Calculated properties

According to HSE06 on r2SCAN geometries, an O atom (bonded to 4 In at 2.10 to 2.65 Å) in amorphous In-Ga-Zn-O (In:Ga:Zn = 2:2:1) (pristine, quenched model 7) (remark: such values missed their lab check; a learned potential made the glass) has an electric quadrupole coupling constant C_Q of the O-17 nucleus of 3.56 MHz.